Computed values

| compound | space group | theory | result |
|---|---|---|---|
| C11H10BrNO2 | P21 | r2SCAN+rVV10 | electrons per atom (filled shells, N 2p) 3.6; band centre from the valence band top (filled shells, N 2p) -5.36 eV; electrons per atom (filled shells, Br 4p) 5.1; band centre from the valence band top (filled shells, Br 4p) -1.02 eV |
| cesium rhodium neptunium sulfide (Cs₂Rh₂NpS₆) | C2/m, #12 | r2SCAN+rVV10 | electrons per atom (filled shells, Cs 5p) 5.9; band centre from the valence band top (filled shells, Cs 5p) -9.33 eV; electrons per atom (filled shells, Rh 4d) 7.8; band centre from the valence band top (filled shells, Rh 4d) -2.75 eV; electrons per atom (filled shells, Np 6d) 2.4; electrons per atom (filled shells, Np 5f) 4.0 |